Formula & Space group & System & Method & Remark & Result \\
\hline
the aqueous cleavage of the Ge-Ge bond of Ge(OH)3-GeH3 (a cluster model of germanium) by OH⁻ with N(CH3)4⁺ & - & 3 further explicit waters, etchant at 1 mol/L, its parts already together, associative path & ωB97M-V/SMD//B3LYP-D4 & this method missed its lab check & ΔE_elec of the reactant complex vs. separated reactants -71.5 kJ/mol; electronic energy of the Ge–O bond-forming first transition state with respect to the separated reactants -43.6 kJ/mol; electronic energy of formation of the first intermediate (adduct) from the isolated reactants -70.1 kJ/mol; E_elec of the Ge–Ge cleavage transition state TS2 relative to the sum of the isolated reactant energies -18.8 kJ/mol; ΔE_elec of INT2 (bond broken, new group on the center) vs. separated reactants -20.6 kJ/mol; TS3 electronic energy (H transfer, vs. free reactants) 10.9 kJ/mol \\
(101) face of α-cristobalite (SiO₂) bearing 4.9 single silanols (≡Si–OH) per square nanometre & - & reaction O-H* + SiMe(NMe2)3 → O-SiMe(NMe2)2* + HNMe2 (first ligand exchange), lateral cell size 1.63 nm² & r2SCAN+rVV10 & - & outward dipole of the supercell after the reaction and removal of any gaseous by-product, minus that of the pre-reaction surface 0.29 e Å \\
PtCl2(CO)2 adsorbed on Si-terminated PtSi(011) (axes b < a < c) precovered with 3.8 CH3 per nm² & - & lateral cell area: 1.58 nm² & optB88-vdW//rev-vdW-DF2 & the same calculation in rev-vdW-DF2 missed its lab check on clean surfaces; the layer rearranges into a higher form than its reference, and a lower one may exist; an adsorbed state may be short-lived; it may split as it lands; a pose with a barely broken bond is lower & change in E_ads with respect to the pristine surface (positive = less strongly bound) 1.14 eV \\
[Fe(C₆H₅N₃)(H₂O)₅]³⁺ + C₆H₅N₃ ⇌ [Fe(C₆H₅N₃)₂(H₂O)₄]³⁺ + H₂O in water & - & ligand, in any protonation state: benzotriazole & PBE0-D3(BJ)/SMD//B3LYP-D4 with no outer waters & the same calculation in ωB97M-V/SMD missed its lab check; the method's mean absolute error on like measurements is 10.0 log units & log K for binding at 25 °C 2.5 \\
α-Al₂O₃ & - & Os at the Al position, most favourable atomic arrangement for each defect charge & DFT (r2SCAN) & the supercell may bias an open shell's anisotropy; not checked against measurements & slope of defect formation energy vs. (001) biaxial tensile strain, charge state +1, Fermi level at VBM -107 meV/%; dE_f/dε for uniaxial stress ∥ [100] (ε > 0 in tension, q = +1, EF = E_VBM, min. over orientations) -47 meV/%; max ∂E_form/∂ε for [100] uniaxial stress, tension positive, maximum taken over orientations, charge state q = +1, εF = VBM -20 meV/% \\
tetragonal Ru₂Al₃ & #139 & B bound to the Ru vacancy, B–vacancy complex with 4 Ru and 1 Al neighbours plus one Al-on-Ru antisite, vacancy formation included, μ_B = α-rhombohedral B, μ_Ru = pure Ru & r2SCAN+rVV10 on rescaled r2SCAN geometries & not checked against measurements & solution energy E_sol excluding zero-point energy 2.36 eV \\
clean (-111) face of ZrO₂ in the monoclinic phase & - & F atom (bonded to H, and to Zr of the surface; donating an H bond to O) of intact adsorbed HF, adsorption density 0.75 nm⁻² & HSE06 ΔSCF on r2SCAN+rVV10 geometries & not checked against measurements; at best metastable, as a reacted form is lower & EB(F 1s) − EB(F 1s, F bonded to H in HF gas) -3.34 eV \\
the aqueous cleavage of the Si-N bond of Si(NH2)F2-N(SiH3)2 (a cluster model of silicon nitride) by HF with H3PO4 & - & 3 further explicit waters, etchant at 1 mol/L, its parts already together, associative path & ωB97M-V/C-PCM//B3LYP-D4 & this method missed its lab check; no saddle was found, so a constrained structure stands in for it; in ωB97M-V/SMD it lies below a neighboring minimum, so is no barrier from that side & ΔG of TS1 for Si-F bond formation at 25 °C with respect to the separate reactants 34.6 kJ/mol \\